According to r2SCAN, Ag(BF4)F (space group C2/c) has an elastic stiffness constant C11 of 58.4 GPa, an elastic stiffness constant C12 of 7.4 GPa, an elastic stiffness constant C13 of 43.4 GPa, an elastic stiffness constant C22 of 26.2 GPa, an elastic stiffness constant C23 of 15.6 GPa and an elastic stiffness constant C33 of 76.5 GPa.
According to r2SCAN, lithium molybdenum sulfide (LiMo6S8) (space group R-3) has a plasma frequency ω_p of 1.81 eV, an rms Fermi velocity ⟨v_F²⟩^(1/2) of 2.14 ×10⁵ m/s, a product of electrical resistivity ρ and carrier mean free path λ of 33.7 ×10⁻¹⁶ Ω m², an ω_p,min of 1.69 eV, a maximum plasma energy ħω_p of 2.01 eV and a ρ_0λ along the best axis of 28.0 ×10⁻¹⁶ Ω m².
According to r2SCAN, SrCaGaGeN (space group P21/m) has an average QTAIM atomic volume of Sr of 20.1 Å3, an average QTAIM atomic volume of Ca of 13.8 Å3, an average QTAIM atomic volume of Ga of 19.1 Å3, an average QTAIM atomic volume of Ge of 36.7 Å3 and an average QTAIM atomic volume of N of 19.2 Å3.
At the r2SCAN+rVV10 level, potassium sodium telluride (K3NaTe2) (space group Ibam) shows an electric field gradient V_zz at Na of -0.38 ×10²¹ V/m², a η of the EFG at Na of 0.81, a modulus of the sodium nuclear quadrupole coupling e²Qq/h of 0.964 MHz, a maximum sodium nuclear quadrupole resonance (NQR) frequency of 0.532 MHz, an electric field gradient V_zz at Te of 6.28 ×10²¹ V/m² and a η of the EFG at Te of 0.62.